First-principles data

Compound	Symmetry	Functional	Conduction-band effective mass [mₑ]
As₂SSe₂	R3m, rhombohedral	r2SCAN+rVV10	0.21
K2SrBe2Cl8	R-3m	r2SCAN	0.56
TlSmGeS4	P21/m	r2SCAN+rVV10	0.69
SnCl₄·3H₂O	P2₁/c, monoclinic	r2SCAN+rVV10	0.95